Calculated properties

Ba3GeO5 (P-43m, #215), In_Ge, 1 of 4 replaced
functional: PBEsol
net spin moment of the cell: 1 μB
largest spin moment on one atom: 0.239 μB

LiNiF3 (R-3, #148), neutral V_Ni (site 2 of 2), periodic cell with 40 atoms
functional: BEEF-vdW
net spin moment of the cell: 0.001 μB
largest spin moment on one atom: 1.658 μB

In3Se2S (P3m1, #156), neutral In_Se (site 4 of 4), periodic cell with 48 atoms
functional: HSE06+D3(BJ)
remark: doubtful
net spin moment of the cell: 1 μB

Sr2CuP2O8 (C2/m, #12), neutral O_i, periodic cell with 26 atoms
functional: r2SCAN+D3(BJ)
remark: not the ground state
net spin moment of the cell: 2 μB
largest spin moment on one atom: 0.708 μB

RuRhCoAl (P3m1, #156), neutral Al_Rh, periodic cell with 36 atoms
functional: r2SCAN
remark: doubtful
net spin moment of the cell: 25.18 μB

kesterite-type Cu2ZnSnS4, Ni_Sn, 1 of 5 replaced
functional: PBEsol+SOC
net spin moment of the cell: 1.97 μB
largest spin moment on one atom: 0.969 μB
largest orbital moment on one atom, in size: 0.086 μB

orthorhombic LaYO3 (Pnma, #62), H_O (4-fold site), 1 of 24 replaced
functional: r2SCAN+D3(BJ)-ATM
net spin moment of the cell: 1 μB
largest spin moment on one atom: 0.092 μB

SrAl2O4 (Ama2, #40), N_O (site 1 of 3), 12.5% N substitution
functional: AM05
net spin moment of the cell: 1 μB
largest spin moment on one atom: 0.673 μB

Mg2CdZn4O7 (Cm, #8), neutral F_i, periodic cell with 28 atoms
functional: r2SCAN+D3(BJ)-ATM
net spin moment of the cell: 0.988 μB
largest spin moment on one atom: 0.168 μB

PbFCl-type EuOCl (P4/nmm, #129), F_O, 1 of 8 replaced
functional: HSE06
net spin moment of the cell: 49 μB

Mo4S5Te3 (Pm, #6), Sb_Te (site 1 of 3), 1 of 6 replaced
functional: BEEF-vdW
remark: doubtful: the moment doesn't fit the electron count, so bands are partly filled on this k-mesh
net spin moment of the cell: 0.876 μB
largest spin moment on one atom: 0.219 μB

thortveitite-type Sc2Ge2O7, Pb_Sc, 25% Pb substitution
functional: r2SCAN
net spin moment of the cell: 0.969 μB
largest spin moment on one atom: 0.199 μB